According to r²SCAN+rVV10, a surface W atom (bonded to 10 W, and to Cl and Ti of the adsorbate; level with the adsorbate-free surface's top heavy atom; one of 4 alike) beside intact adsorbed TiCl4 on bare W(110) surface (coverage 0.88 × 10¹⁴ cm⁻²) (remark: at best metastable, as a reacted form is lower) has a W-W bond length (min) of 2.70 angstrom, a longest W–W bond of 3.27 angstrom, a surface–adsorbate W–Cl bond length of 2.53 angstrom and a surface–adsorbate W–Ti bond length of 2.70 angstrom.